Formula & Space group & System & Functional & Formation enthalpy [eV per atom] \\
\hline
MnU2O6 & Immm & - & DFT-PBEsol & -2.75 \\
BaMg2Ge2 & I4/mmm & - & DFT-r2SCAN & -0.56 \\
Sr2MnO3F & P4/nmm & - & r2SCAN+U & -3.01 \\
K2AgHgCl6 & P21/c & - & r2SCAN+rVV10 & -1.38 \\
IrAsP & P21/c & - & DFT-r2SCAN & -0.72 \\
LiZnNiF6 & Cmmm & - & r2SCAN+U & -2.42 \\
VWB4 & P63mc & spin polarization neglected & DFT-PBE & -0.52 \\
MnCoAl2 & P4/mmm & - & DFT-r2SCAN & -0.41 \\